Simulation summary

formula  case  theory  remark  initial-state O 1s core-level binding energy shift relative to the O average in the defect-free film [eV]  initial-state O 1s core-level binding energy shift relative to the same atom in the defect-free structure [eV]
amorphous InGaZnO4 (cooled at 270 K/ps)  O atom (bonded to 1 In and 2 Ga; 2.77 Å from the defect) at an O vacancy (charge 0; the missing O was bonded to 1 In, 1 Ga and 2 Zn; nearest metals Ga at 1.5 Å, In at 1.9 Å, Zn at 2.2 Å, Zn at 2.5 Å and In at 3.5 Å)  r²SCAN  not checked against measurements; a learned potential made the glass; with the core hole its sign may differ  0.27  -0.13